1. MnPt2Cu6 [C2/m], (100) surface, 15.8 Å film: r2SCAN (remark: not the ground state) density of states within about 0.2 eV of the Fermi energy 0.331 states/eV per atom, DOS spin polarization near EF -12.06 %, highest spin magnetic moment among all atomic sites 3.993 Bohr magnetons
2. Au2In [I4/mcm], (101) face, d_slab = 11.4 Å: r2SCAN+D3(BJ)-ATM density of states within about 0.2 eV of the Fermi energy 0.355 states/eV per atom
3. HfTaNb [P3m1], (11-20) surface, 11.7 Å film: r2SCAN density of states within about 0.2 eV of the Fermi energy 1.323 states/eV per atom
4. La6ZnIn [I4/mmm], (100) face, d_slab = 7.9 Å: PBEsol density of states within about 0.2 eV of the Fermi energy 1.202 states/eV per atom
5. CoPdNi [C2/m], (100) face, d_slab = 10.6 Å: r2SCAN density of states within about 0.2 eV of the Fermi energy 0.887 states/eV per atom, DOS spin polarization near EF -69.22 %, highest spin magnetic moment among all atomic sites 2.134 Bohr magnetons
6. Pd5Sn [C2/m], (100) face, d_slab = 4.1 Å: HSE06 density of states within about 0.2 eV of the Fermi energy 0.429 states/eV per atom
7. TaNi2P2 [P-3m1]: TM density of states within about 0.2 eV of the Fermi energy 0.548 states/eV per atom
8. Ni2ZrGe2 [P4/nmm]: LDA density of states within about 0.2 eV of the Fermi energy 0.515 states/eV per atom
9. Ni3Cu7 [C2/m], (010) surface, 7.1 Å film: LDA density of states within about 0.2 eV of the Fermi energy 0.775 states/eV per atom
10. Cu2In2Sb [C2/m]: TASK density of states within about 0.2 eV of the Fermi energy 0.286 states/eV per atom
11. LaSb, slab cut parallel to the (110) plane, thickness ≈ 15 Å, Gd substituted for the outermost La: PBEsol density of states within about 0.2 eV of the Fermi energy 1.378 states/eV per atom, DOS spin polarization near EF -69.70 %, highest spin magnetic moment among all atomic sites 7.108 Bohr magnetons
12. SrIrNiZn [R3m], (11-20) face, d_slab = 4.2 Å: PBEsol density of states within about 0.2 eV of the Fermi energy 0.748 states/eV per atom
13. WIr2Ga [P4/mmm], (110) face, d_slab = 10.0 Å: r2SCAN (remark: doubtful) density of states within about 0.2 eV of the Fermi energy 0.578 states/eV per atom
14. Y4Ru3Ni [I4/mmm]: HSE06 density of states within about 0.2 eV of the Fermi energy 0.448 states/eV per atom
15. WCr [Imma], (001) face, d_slab = 12.8 Å: HSE06 density of states within about 0.2 eV of the Fermi energy 0.489 states/eV per atom
16. Zr4SnC2Se [P-6m2], (11-20) face, d_slab = 5.1 Å: HSE06 density of states within about 0.2 eV of the Fermi energy 0.392 states/eV per atom
17. RhPd5 [P4/mmm]: MS-B86bl density of states within about 0.2 eV of the Fermi energy 1.858 states/eV per atom
18. NbO2 [P-1]: optB88-vdW density of states within about 0.2 eV of the Fermi energy 0.260 states/eV per atom
19. TiNb2Si6 [C222], (001) face, d_slab = 19.7 Å: r2SCAN density of states within about 0.2 eV of the Fermi energy 0.478 states/eV per atom
20. La2Ni3Ge [P-6m2], (11-20) surface, 8.2 Å film: r2SCAN density of states within about 0.2 eV of the Fermi energy 0.940 states/eV per atom
21. MgSc2Ge2 [P4/mbm], (101) surface, 12.0 Å film: LDA density of states within about 0.2 eV of the Fermi energy 0.476 states/eV per atom
22. CaCuSb [P63/mmc]: GAM density of states within about 0.2 eV of the Fermi energy 0.099 states/eV per atom
23. C40 VSi2, (11-20) face, d_slab = 9.8 Å: HSE06 density of states within about 0.2 eV of the Fermi energy 0.362 states/eV per atom
24. ZrTiPd [P4/nmm], (100) face, d_slab = 7.9 Å: PBEsol (remark: doubtful: the average over energy may be far from the value at the Fermi level itself, and can even change the other way) density of states within about 0.2 eV of the Fermi energy 1.152 states/eV per atom